First-principles data

ordered Hf0.25Zr0.375Ti0.375N (P2/m) ((001) in-plane biaxial strain of -3%) was studied in PBEsol, where its density of states within about 0.4 eV of the Fermi level equals 0.327 states/eV per atom, its energy relative to the unstrained cell equals 45.82 meV/atom and its mean in-plane stress, positive in tension equals -24.43 GPa.

Within PBEsol, Nb3O8W (Cmmm) is found to have a density of states within about 0.4 eV of the Fermi level of 0.461 states/eV per atom.